Simulation summary

Calculations on a F-for-O substitution next to a Zn-for-In substitution in bixbyite indium oxide [Ia-3] (charge +1, spin 1/2, on the In site with 6 O at a mean 2.19 Å, about C1 symmetry, nucleus: In with 6 O at 2.12 to 2.26 Å, 3.86 Å from the atom with the most spin) with HSE06 yield a NQCC of ¹¹⁵In of 157 MHz, an EFG asymmetry (Vxx − Vyy)/Vzz of 0.65, a Voronoi spin population of the atom of -0.004 electrons, a Ns↑ − Ns↓ in the atom's PAW sphere of -0.003 electrons, a l = 1 component of the spin population in the atom's PAW sphere of -0.003 electrons and an integrated d spin density inside the atomic PAW sphere of 0.001 electrons.